Simulation summary

MgHg4S2Se3 (R3m), -1.5% biaxial strain in the (0001) plane by r2SCAN -> volume 27.0 Å³/atom
PbIn2SnO6 (R-3, #148), external pressure of 1.5 GPa by HSE06 -> mean electron mass 0.30 m_e
CaZnPH (P63mc) by LDA -> hole mass (harmonic mean over directions) 0.379 m_e
Pd2Si (P63/mmc) by vdW-DF -> density of states within about 0.2 eV of the Fermi level 0.435 states/eV per atom